Simulation summary

Calculations on VIn<sub>24</sub>Si<sub>11</sub>S<sub>36</sub> (P1, #1) with r²SCAN+rVV10 yield a density of 3.92 g/cm³, an energy above competing phases of 107 meV/atom and a cohesive energy of 3.80 eV/atom.
Calculations on Zn<sub>7</sub>CaBa<sub>8</sub>As<sub>8</sub>F<sub>8</sub> (I-4m2, #119) with r²SCANh yield a density of 5.52 g/cm³ and an energy above competing phases of 23 meV/atom.
Calculations on AuCu3-type lanthanum tristannide with r²SCAN+rVV10 yield a density of 7.55 g/cm³, an energy above competing phases of -9 meV/atom, a cohesive energy of 4.27 eV/atom and a states at Fermi level of 0.70 per eV per atom.
Calculations on rock-salt yttrium monoxide with DFT (r2SCAN) yield a density of 6.32 g/cm³, an energy above competing phases of 233 meV/atom, a cohesive energy of 6.47 eV/atom and a states at Fermi level of 0.39 per eV per atom.
Calculations on Pd<sub>6</sub>MoTi (Pmm2, #25) with DFT (r2SCAN) yield a density of 10.96 g/cm³, an energy above competing phases of 43 meV/atom, a cohesive energy of 4.70 eV/atom and a states at Fermi level of 0.67 per eV per atom.
Calculations on rock-salt PrN (Fm-3m) with DFT (r2SCAN) yield a density of 7.25 g/cm³. As measured, it has a density of 7.46 g/cm³ (rock salt).
Calculations on Zn<sub>3</sub>MgO<sub>4</sub> (Pmn2<sub>1</sub>, #31) with DFT (r2SCAN) yield a density of 5.00 g/cm³, an energy above competing phases of 24 meV/atom and a cohesive energy of 4.13 eV/atom.
With DFT (r2SCAN), we obtain for Pd<sub>9</sub>Zr<sub>2</sub>Tm (P4/mmm, #123) a density of 11.21 g/cm³, an energy above competing phases of -2 meV/atom and a states at Fermi level of 0.11 per eV per atom.
With DFT (r2SCAN), we obtain for ZrLuN<sub>2</sub> (R-3m, #166) a density of 9.74 g/cm³, an energy above competing phases of -1 meV/atom, a cohesive energy of 6.92 eV/atom and a states at Fermi level of 0.24 per eV per atom.
With DFT (r2SCAN), we obtain for diopside (calcium magnesium metasilicate) (C2/c, #15) a density of 3.27 g/cm³, an energy above competing phases of -16 meV/atom and a cohesive energy of 6.21 eV/atom. Experimentally, it has a density of 3.277 g/cm³ (diopside, 298 K, X-ray diffraction).
With r²SCAN+rVV10, we obtain for TeSe<sub>3</sub>O (P1, #1) a density of 4.94 g/cm³, an energy above competing phases of 111 meV/atom and a cohesive energy of 2.92 eV/atom.
Calculations on full-Heusler TiRu<sub>2</sub>Si with DFT (r2SCAN) yield a density of 8.72 g/cm³, an energy above competing phases of -141 meV/atom and a cohesive energy of 6.45 eV/atom.
With r²SCAN+rVV10, we obtain for chromium selenide bromide (Pmmn, #59) a density of 4.94 g/cm³, an energy above competing phases of 9 meV/atom and a cohesive energy of 3.59 eV/atom.
Calculations on LiGeSbSe3 (Pmn21) with r²SCAN+rVV10 yield a density of 5.31 g/cm³, an energy above competing phases of 39 meV/atom and a cohesive energy of 3.29 eV/atom.
Calculations on Bi<sub>3</sub>LaO<sub>4</sub>Br<sub>4</sub> (Amm2, #38) with r²SCAN+rVV10 yield a density of 7.56 g/cm³, an energy above competing phases of 4 meV/atom and a cohesive energy of 4.23 eV/atom.
With DFT (r2SCAN), we obtain for Ga<sub>3</sub>YSrO<sub>7</sub> (Cmm2, #35) a density of 5.01 g/cm³, an energy above competing phases of 30 meV/atom and a cohesive energy of 5.53 eV/atom.